DFT-r2SCAN gives H interstitial near the o-Hf0.5Zr0.5O2(100)/a-SiO2 interface (amorphous SiO2 layer, 6.4 Å away from interface 1, bonded to 1 oxygen when the charge is +1 and to 1 silicon when it is -1) (remark: one site in one model; its depth differs with its charge; the same calculation in HSE06 missed its lab check) an ε(+1/-1) − E_VBM (orthorhombic Hf0.5Zr0.5O2) of 3.45 eV. TASK predicts that a single oxygen vacancy near the interface between (100)-oriented orthorhombic Hf0.5Zr0.5O2 and the amorphous Al2O3 beneath it (a-Al2O3 side, 2.9 Å from interface 2, site with 3 Al nearest neighbors) (remark: one site in one model; a metastable level in HSE06; the same calculation in HSE06 missed its lab check) has an ε(+1/0) − E_VBM (orthorhombic Hf0.5Zr0.5O2) of 3.81 eV.